r2SCAN meta-GGA run on Pt2CuGa (space group Cmmm, #65) finished: bulk modulus = 211 GPa
HSE06 hybrid DFT run on Ca4AsSbO (space group I4mm, #107) finished: calculated band gap = 1.83 eV
DFT-LDA run on Ga4PAsSb2 (space group Pmm2, #25) finished: lowest optical phonon at the zone centre (negative if imaginary) = 54.91 cm⁻¹
TM run on KLi2As (space group Pmmn, #59) finished: volume = 22.4 Å³/atom
AM05 run on SbFeO3 (space group Pm, #6) (remark: not the ground state) finished: largest spin moment on one atom = 3.903 μB
DFT (PBEsol) run on Sr2Zn2O2SeTe (space group P3m1, #156) (remark: doubtful) finished: mean electronic relative permittivity = 5.861, mean lattice thermal conductivity at 300 K = 3.762 W/(m K), lattice thermal conductivity across the c axis at 300 K = 4.738 W/(m K), lattice thermal conductivity along the c axis at 300 K = 1.810 W/(m K), mean lattice thermal conductivity at 300 K with a single isotope of each element = 3.815 W/(m K), long-wavelength refractive index (mean over directions) = 2.421
r2SCAN meta-GGA run on Al4GeHfO10 (space group Amm2, #38) finished: formation energy = -3.04 eV/atom
r2SCAN meta-GGA run on K2MgHfTe4 (space group I-42m, #121) finished: formation energy = -1.11 eV/atom
HSE06 hybrid DFT run on B3As2Sb (space group P-4m2, #115), constrained to the B3P2Sb lattice finished: calculated smallest direct gap = 1.153 eV
r2SCAN meta-GGA run on Sc2AlGaN4 (space group C2/m), -1.2% biaxial strain in the (001) plane finished: lattice constant a = 9.902 Å, lattice constant b = 3.038 Å, lattice constant c = 5.369 Å, density = 5.059 g/cm³, mean distance to the nearest neighbour = 2.112 Å, shortest distance from N to its first shell of neighbours = 2.070 Å
rSCAN run on FeV (space group Pm-3m), -1% biaxial strain in the (001) plane (remark: doubtful) finished: density of states within about 0.2 eV of the Fermi level = 0.929 states/eV per atom, mean Fermi velocity = 3.641 10⁵ m/s, spin polarisation near the Fermi level = 22.69 %, largest spin moment on one atom = 2.319 μB, energy relative to the unstrained cell = 1.749 meV/atom, mean in-plane stress, positive in tension = -2.024 GPa [measured: unstrained FeV (Pm-3m): ordered moment = 0.9 μB (for Fe, ordered alloy, sublattice average, slight atomic disorder, neutron diffraction)]
PET-OMat-S (machine-learned potential) run on ZrTiAg (space group I4mm, #107), uniaxial strain ∥ [100]: -1% (remark: without LO-TO splitting) finished: highest zone-center phonon = 247 cm-1
DFT (PBEsol) run on LaYCu2 (space group Amm2, #38), constrained to the LaYPd2 lattice finished: electron-phonon coupling constant λ = 0.559, electrons' mean free path at 300 K = 3.105 nm
r2SCAN meta-GGA run on Sr2PdPtCd6 (space group Amm2, #38) finished: lowest optical phonon at the zone centre (negative if imaginary) = 43.69 cm⁻¹
DFT-LDA run on TaNb3P3N (space group Cm, #8) finished: density of states within about 0.4 eV of the Fermi level = 0.226 states/eV per atom
DFT (PBEsol) run on BaRuNiAs2 (space group I-4m2, #119) (remark: without LO-TO splitting) finished: highest zone-center phonon = 285 cm-1
r2SCAN+D3(BJ) run on Ca6Pd2SbAu3 (space group Immm, #71) finished: density of states within about 0.4 eV of the Fermi level = 0.406 states/eV per atom, energy of mixing from Ca2PdAu and Ca2SbAu in the Fm-3m structure = 23.48 meV/atom
r2SCAN meta-GGA run on BaSr2TiSn2O9 (space group P3m1) finished: lowest optical phonon at the zone centre (negative if imaginary) = -73.81 cm⁻¹
DFT (PBEsol) run on ScNaS2 (space group R-3m, #166) finished: volume = 19.7 Å³/atom
r2SCAN meta-GGA run on Zr4V2C3 (space group P31m) finished: formation energy = -0.54 eV/atom
PET-MAD-S 1.6 (machine-learned potential) run on MgScCuZn (space group F-43m) (remark: without LO-TO splitting) finished: highest zone-center phonon = 251 cm-1
rVV10 run on Sr2SCl2 (space group R-3m, #166) finished: calculated band gap = 3.64 eV
DFT (PBEsol) run on IrPt3 (space group P4/mmm, #123) finished: mean Fermi velocity = 3.403 10⁵ m/s, shear modulus (Hill average) = 96.94 GPa, Young's modulus (Hill average) = 263.4 GPa, elastic constant C11 = 431.1 GPa, elastic constant C12 = 238.5 GPa, elastic constant C13 = 262.8 GPa
DFT (PBEsol) run on RbMgAsBr5Cl (space group P1, #1) finished: formation energy = -1.27 eV/atom